Calculations on SnO2 (tin dioxide) (#141) (same cell size and shape as TiO2) with DFT-LDA yield a calculated E_g of 3.41 eV. In the lab, unstrained SnO2 (rutile, P42/mnm) shows a band gap of 3.7 eV.
Calculations on hexagonal InGaO3 (P63/mmc) (-4.5% biaxial strain in the (11-20) plane) with HSE06@PBE yield a calculated E_g of 3.56 eV. Experimentally, unstrained InGaO3 (β-Ga2O3 type, C2/m) has a band gap of 3.3 eV (approximate).
With DFT (PBE), we obtain for beta-silicon carbide (shear strain of +4.5% between the [001] and [110] directions) a calculated E_g of 1.10 eV. When unstrained SiC (beta, F-43m) is measured, the band gap is 2.4 eV.
Calculations on WTiAs2 (#44) ((010)-plane biaxial strain: +1%, cell clamped out of plane) with DFT (PBEsol) yield a calculated E_g of 0.00 eV.